Formula & Space group & System & Theory & r²SCAN adsorption energy E_ads of molecularly adsorbed CH₄ [eV] \\
\hline
CaZn₂N₂ & P-3m1 & (01-11) face & r²SCAN & -0.13 \\